First-principles data

optB88-vdW//r²SCAN+rVV10 predicts that a full inhibitor layer of (dimethylamino)dimethyl(3,3,3-trifluoropropyl)silane (bound by SiMe2(C2H4CF3)(NMe2) → SiC7H15NF3* + ½ H2) on clean Ru(0001) (1.57 nm² supercell, coverage of 1.9 molecules/nm²) (remark: r2SCAN+rVV10 missed its lab check on layers' densities and losses) has a total reaction energy of the layer divided by its number of molecules of -1.17 eV and an adsorption reaction energy of the weakest-bound molecule in the layer (negative = exothermic) of -1.00 eV.

HISS predicts that an O vacancy with added 2 H near the interface of amorphous HfO2 on amorphous In2O3 (0.0 Å into the amorphous HfO2 from interface 1) (remark: one site in one model; shallow levels aren't counted; the passivant doesn't stay bonded at the defect; a nearby site is lower; a lower state of another sort isn't counted; its depth differs with its charge) has a thermodynamically stable charge state with E_F at the valence band maximum of amorphous In2O3 of 4 e and a most stable charge state when E_F lies at the CBM of a-In2O3 of 2 e.

RPBE ΔSCF on r²SCAN+rVV10 geometries gives a Cl atom (bonded to Ti of the surface; one of 2 alike) of the adsorbed product of the step MoO2Cl* → MoO2* + Cl* (earlier: MoO2Cl2 dissociates at its bond to Cl) on bare TiN(100) surface (at a coverage of 0.86/nm²) (remark: not checked against measurements; the product may have lower forms) a Cl 2p3/2 binding energy shift relative to Cl bonded to Mo in gas-phase MoO2Cl2 (work function of the adsorbate-free surface added) of -5.86 eV.

r²SCAN on r²SCAN+rVV10 geometries predicts that the adsorbed product of the step O-H* + MoO2Cl2 → O-MoO2Cl* + HCl on hydroxylated monoclinic HfO2 (001) facet with 7.6 μ-OH groups per nm² (at a coverage of 0.95/nm²) (remark: the product may have lower forms) has an adsorption-induced vacuum level shift ΔE_vac (relative to the surface without adsorbate) of 0.62 eV.

LAK on r²SCAN geometries gives an O atom (bonded to 2 In and 1 Zn; 2.83 Å from the defect) at interstitial H (charge -1; as H on metal; nearest metals In at 1.8 Å, Zn at 2.0 Å, Zn at 2.4 Å, Zn at 2.5 Å and In at 3.2 Å) in InGaZnO4 (amorphous, low density, 5.24 g/cm³) (remark: such values missed their lab check; a learned potential made the glass; usually not the lowest form at this charge) a C_Q(¹⁷O) of 4.21 MHz.

ωB97M-V//ωB97X-D3(BJ) gives gaseous SnMe3(NHMe) (name: trimethyl(methylamido)tin) (remark: not checked against measurements) a vertical ionization potential of 8.14 eV and an adiabatic ionization energy of 7.44 eV.

RPBE//r²SCAN+rVV10 gives the reaction Al* + TMEDA(g) → Al(TMEDA)* (TMEDA = tetramethylethylenediamine) at a top Al atom (originally bonded to 2 O and 2 F) on F-covered amorphous Al2O3 (7.2 F atoms/nm²) (1.11 nm² supercell) (remark: not checked against measurements; one patch of a glass that a learned potential made; the surface is metastable, as it has a lower form) a ΔE of ligand uptake of -0.20 eV.

r²SCAN-D4//ωB97X-D3(BJ) gives gaseous HfCl3(OMe) (name: trichloro(methoxo)hafnium) (remark: not checked against measurements) a vertical ionization potential of 10.47 eV, an adiabatic ionization energy of 10.33 eV, an adiabatic electron affinity of 0.62 eV and a VDE of the anion of 2.12 eV.

r²SCAN-D4//ωB97X-D3(BJ) predicts that the gas-phase dissociative ionization e⁻ + Ru(cod)(CO)3 → Ru(CO)3 + cod⁺ + 2 e⁻ (cod: 1,5-cyclooctadiene) (remark: not checked against measurements) has a thermodynamic threshold energy at 0 K of 10.76 eV.

transition-state theory on optB88-vdW//r²SCAN+rVV10 predicts that the reaction Mo(cht)(CO)3 → Mo(cht)(CO)2* + CO* (Mo(cht)(CO)3 = tricarbonyl(cycloheptatriene)molybdenum) at a full inhibitor layer of butanethiol (bound by BuSH → C4H9S* + ½ H2; 5.9 per nm²) on clean Mo(110) (supercell area 1.54 nm², p_gas = 10 Pa) (remark: not checked against measurements; from a constrained structure, not a true saddle; the inhibitors move aside, over an unknown barrier; the top may be a constrained point on the way into the layer; with estimated vibrations) has a log10 k_fwd (k_fwd in s⁻¹, adsorbed reactant) at 250 °C of -50.6.

transition-state theory on optB88-vdW//r²SCAN+rVV10 gives the reaction SiMe2Cl2 → SiC2H6* + Cl* + Cl* (SiMe2Cl2 = dichlorodimethylsilane) on bare W(110) (1.13 nm² cell, gas at 10 Pa) (remark: r2SCAN+rVV10 missed its lab check on sticking probabilities; with estimated vibrations) a log10 of net reaction events per site per second at 150 °C, disregarding competing reactions of 2.6, a log10 of net reaction events per site per second at 250 °C, disregarding competing reactions of 2.1, a log10 of net reaction events per site per second at 350 °C, disregarding competing reactions of 1.8 and a log10 of net reaction events per site per second at 450 °C, disregarding competing reactions of 1.5.

rev-vdW-DF2 predicts that single Cd atom on free-standing ML 1H-TaS2 with one empty S column (saddle-point geometry for through-sheet diffusion) has an atom–sheet distance, measured from the sheet's mid-plane of 0.04 Å, a Bader charge of Cd of -0.13 e, a m_Hirshfeld(Cd) of 0.00 μB, a total magnetic moment of 0 μB, a nearest-neighbour Cd–Ta distance of 2.61 Å and a ΔE_def(sheet) of 1.80 eV.